Simulation summary

[r2SCAN+rVV10] alpha-nickel molybdate: formation enthalpy = -1.86 eV per atom [observed: formation enthalpy = -251.3 kcal/mol (298 K)]
[DFT-LDA] LaPSe [#62] (remark: doubtful: it includes the strain energy of another functional's geometry): formation enthalpy = -1.52 eV per atom
[r2SCAN+D3(BJ)] Sn2Se3Te [Cc] (remark: doubtful: it includes the strain energy of another functional's geometry): formation enthalpy = -0.32 eV per atom
[PET-MAD-S 1.6 (machine-learned potential)] barium hexafluorohafnate [#67]: formation enthalpy = -4.21 eV per atom
[HSE06 hybrid DFT] TaMo2 intermetallic [#123] (remark: doubtful: it includes the strain energy of another functional's geometry): formation enthalpy = -0.18 eV per atom
[MS-PBEl] Ca6Cu14MgZn2Ag [R3m] (remark: doubtful: it includes the strain energy of another functional's geometry): formation enthalpy = -0.10 eV per atom
[r2SCAN meta-GGA] Pt2AuCu intermetallic [#166]: formation enthalpy = -0.09 eV per atom
[BEEF-vdW] CaPd2Zn2 [I4/mmm] (remark: doubtful: it includes the strain energy of another functional's geometry): formation enthalpy = -0.55 eV per atom
[BLYP] Hf3Ir3Co3Al2In [#44] (remark: doubtful: it includes the strain energy of another functional's geometry): formation enthalpy = -0.67 eV per atom
[DFT-LDA] Hf4ZrS4Se6 [Cm], sheet, 1 layer (remark: doubtful: it includes the strain energy of another functional's geometry): formation enthalpy = -1.41 eV per atom
[GGA-PBEsol] ordered Hf0.25Zr0.75Sb0.5P0.5 [#156]: formation enthalpy = -1.19 eV per atom
[PET-MAD-S 1.6 (machine-learned potential)] FrSnTe3 (francium tin telluride) [#2]: formation enthalpy = -0.58 eV per atom